Computed values

Crystal & Symmetry & Method & Mean atomic volume [Å³/atom] \\
\hline
PtZn7Cd & Fmm2 & PBEsol & 14.5 \\
CuAu3Ag2In4Sn2 & Fmm2 & PBEsol & 21.9 \\